Simulation summary

CoPdP (space group P4/nmm, #129), substitutional Mn on the Co site, 1 in 8 by OFR2 (remark: doubtful: it includes the strain energy of another functional's geometry) → substitution energy 0.37 eV
Y3Ag2Al7 (space group C2/m, #12), substitutional Cd on the Al site (6-fold site), 1 in 21 by LDA (remark: doubtful: it includes the strain energy of another functional's geometry) → substitution energy 0.58 eV
SnGe5 (space group P2_1, #4), substitutional Sb on the Ge site (site 5 of 5), 1 in 20 by HSE06 → substitution energy 0.43 eV
Hf3Zr4CN6 (space group P1, #1), substitutional O on the N site (site 1 of 6), 1 in 12 by LDA (remark: doubtful: it includes the strain energy of another functional's geometry) → substitution energy -1.07 eV
rock-salt hafnium monocarbide, substitutional Re on the Hf site, 1 in 16 by SOGGA → substitution energy 3.13 eV
InAl5Sb6 (space group P3m1), Ge substituting for In, 1 in 4 by HSE06 (remark: doubtful: it includes the strain energy of another functional's geometry) → substitution energy 1.25 eV
pyrochlore calcium pyrotantalate, substitutional Ag on the Ta site, 1 in 8 by PBEsol → substitution energy 12.06 eV
cadmium telluride, substitutional Gd on the Cd site, 1 in 16 by HSE06 (remark: doubtful: it includes the strain energy of another functional's geometry) → substitution energy -0.55 eV
La3CuGeS7 (space group P6_3, #173), substitutional P on the S site (site 2 of 3), 1 in 14 by PBEsol → substitution energy 2.69 eV
Mg2MnCl6, substitutional S on the Cl site (next to 1 Mg and 2 Mn) in a sheet, 1 in 18 by r2SCAN+rVV10 → substitution energy 2.26 eV
AgCuZnGeTe4 (space group I-4, #82), substitutional Au on the Ag site, 1 in 4 by PBEsol → substitution energy 0.11 eV
ordered AlAs0.8Sb0.2 (space group Cm, #8), substitutional Ge on the As site (site 2 of 2), 1 in 12 by r²SCAN (remark: doubtful) → substitution energy 2.02 eV
Bi2Te3-type diindium tritelluride, substitutional Se on the In site, 1 in 14 by rVV10 → substitution energy 0.94 eV
W2V2S7Se (space group P3m1), As substituting for S (site 6 of 7), 1 in 21 by rVV10 → substitution energy 2.00 eV
LaRu4B4 (space group P4_2/n, #86), substitutional Ce on the La site, 1 in 4 by r²SCAN → substitution energy -0.18 eV
SrAg6As2 (space group P4/mmm, #123), substitutional Zn on the Ag site (site 1 of 3), 1 in 24 by PBEsol → substitution energy -0.16 eV